| compound | symmetry | system | method | defect formation energy at mid-gap under the most favorable growth conditions [eV] |
|---|---|---|---|---|
| LaBiOS2 | P4/nmm | interstitial H | the study of a defect (r2SCAN+rVV10, against HSE06's band edges) | -0.01 |